The reaction O(surface) + 1/2 S2(g) → S(surface) + 1/2 O2(g) on initially bare surface of amorphous HfO2 with sulfur replacing 0.8 oxygen atoms per square nanometer (1.20 nm² slab cell) was studied in RPBE//r²SCAN+rVV10 (remark: not checked against measurements; one patch of a glass that a learned potential made), where its mean reaction energy (from zero up to this coverage) equals 1.38 eV.
Within r²SCAN+rVV10, the reaction NH3(g) → N(surface) + 3/2 H2(g) on N-covered Cu(111) at a coverage of 9.1 N atoms/nm², starting from the clean surface (0.66 nm² slab cell) (remark: this method missed its lab check; a rebuilt layer, which a real surface needn't reach) is found to have a mean reaction energy (from zero up to this coverage) of 1.82 eV.
Within RPBE//r²SCAN+rVV10, the reaction HF(g) → F(surface) + 1/2 H2(g) on initially bare Al(110), after adsorbing 13.3 F per nm² (0.90 nm² cell) (remark: r2SCAN+rVV10 missed its lab check; a rebuilt layer, which a real surface needn't reach) is found to have a mean reaction energy (from zero up to this coverage) of -1.55 eV.
Within r²SCAN+rVV10, the reaction 1/2 F2(g) → F(surface) on InP (110) surface, bare before adsorption, with 20.4 × 10¹⁴ F atoms/cm² adsorbed (1.47 nm² slab cell) (remark: this method missed its lab check on metals; a rebuilt layer, which a real surface needn't reach) is found to have a mean reaction energy (from zero up to this coverage) of -3.49 eV and a mean reaction energy (from 16.3 per nm² up to this coverage) of -3.47 eV.
Within HSE06//r²SCAN+rVV10, the reaction HCl(g) → HCl(surface, split or whole) on (111) surface of cubic bixbyite In2O3, initially clean, following adsorption of 0.6 HCl nm⁻² (1.78 nm² slab cell) (remark: not checked against measurements) is found to have a mean reaction energy (from zero up to this coverage) of -2.45 eV.
The reaction HBr(g) → HBr(surface, split or whole) on initially bare amorphous InGaZnO4, after adsorbing 1.7 HBr per nm² (1.16 nm² cell) was studied in r²SCAN+rVV10 (remark: not checked against measurements; a rebuilt layer, which a real surface needn't reach; one patch of a glass that a learned potential made), where its mean reaction energy (from zero up to this coverage) equals -2.59 eV and its mean reaction energy (from 0.9 per nm² up to this coverage) equals -2.34 eV.
The reaction OH(surface) + HF(g) → F(surface) + H2O(g) on hydroxylated rutile SnO2(110), with 4.7 terminal OH and 4.7 bridging OH per nm², after replacing 7.0 OH per nm² by F (1.29 nm² slab cell) was studied in r²SCAN+rVV10 (remark: not checked against measurements; sensitive to the slab's thickness), where its mean reaction energy (from zero up to this coverage) equals -0.09 eV and its mean reaction energy (from 4.7 per nm² up to this coverage) equals 0.19 eV.
The reaction F(g) → F(surface) on Ru(0001), with a quarter layer of O in hcp hollows (2×2), after adsorbing 7.9 F per nm² (1.01 nm² cell) was studied in rev-vdW-DF2//r²SCAN+rVV10 (remark: r2SCAN+rVV10 missed its lab check), where its mean reaction energy (from zero up to this coverage) equals -4.08 eV.
The reaction HCl(g) → HCl(surface, split or whole) on anatase TiO2 (001), hydroxylated with 4.7 terminal OH per nm², at a HCl coverage of 6.2 per nm² (1.28 nm² slab cell) was studied in HSE06//r²SCAN+rVV10 (remark: not checked against measurements), where its mean reaction energy (from zero up to this coverage) equals -0.58 eV and its mean reaction energy (from 4.7 per nm² up to this coverage) equals -0.16 eV.
The reaction H2S(g) → S(surface) + H2(g) on initially bare Mo(100), after adsorbing 2.5 S per nm² (0.79 nm² cell) was studied in rev-vdW-DF2//r²SCAN+rVV10 (remark: r2SCAN+rVV10 missed its lab check; r2SCAN+rVV10's magnetism here may be an artefact), where its mean reaction energy (from zero up to this coverage) equals -3.59 eV.
Within r²SCAN+rVV10, the reaction Cl(g) → Cl(surface) on clean p(2×2)-reconstructed Si(100) surface with asymmetric (buckled) dimers after uptake of 10.2 Cl atoms/nm² (1.18 nm² slab cell) (remark: this method missed its lab check on metals; a rebuilt layer, which a real surface needn't reach) is found to have a mean reaction energy (from zero up to this coverage) of -3.69 eV.
The reaction 1/2 F2(g) → F(surface) on GaN (10-10) surface, bare before adsorption, with 6.1 × 10¹⁴ F atoms/cm² adsorbed (0.99 nm² slab cell) was studied in r²SCAN+rVV10 (remark: not checked against measurements; a rebuilt layer, which a real surface needn't reach), where its mean reaction energy (from zero up to this coverage) equals -3.33 eV and its mean reaction energy (from 2.0 per nm² up to this coverage) equals -3.45 eV.
Within (RPA+rSE)@PBEsol//r²SCAN+rVV10, the reaction O(surface) + 2 HF(g) → 2 F(surface) + H2O(g) on surface obtained from clean α-MoO3(010) by exchanging 5.4 O/nm² for 2 F apiece (1.29 nm² slab cell) (remark: not checked against measurements; a rebuilt layer, which a real surface needn't reach; rSE may overbind here; the slab may be too thin) is found to have a mean reaction energy (from zero up to this coverage) of -0.50 eV.
Within r²SCAN+rVV10, the reaction H(surface) + HF(g) → F(surface) + H2(g) on 4H-SiC(0001), with one H on each top Si atom, after replacing 6.1 H per nm² by F (0.98 nm² cell) (remark: this method missed its lab check on metals; on the hexagonally stacked one of this polytype's two terraces) is found to have a mean reaction energy (from zero up to this coverage) of -1.38 eV and a mean reaction energy (from 3.1 per nm² up to this coverage) of -1.37 eV.
The reaction O(surface) + F2(g) → 2 F(surface) + 1/2 O2(g) on rearranged fluorinated wurtzite-type ZnO(10-10) with surface F, after 2-for-1 replacement of oxygen by fluorine (0.7 O replaced per nm²) (1.34 nm² slab cell) was studied in r²SCAN+rVV10 (remark: not checked against measurements; a rebuilt layer, which a real surface needn't reach), where its mean reaction energy (from zero up to this coverage) equals -4.85 eV.
The reaction O(surface) + F2(g) → 2 F(surface) + 1/2 O2(g) on surface obtained from clean α-Al2O3(0001) by exchanging 2.9 O/nm² for 2 F apiece (1.37 nm² slab cell) was studied in HSE06//r²SCAN+rVV10 (remark: not checked against measurements), where its mean reaction energy (from zero up to this coverage) equals -5.92 eV.